DFT results

[r2SCAN] Zn11RhSr in C2/m: bulk modulus = 83 GPa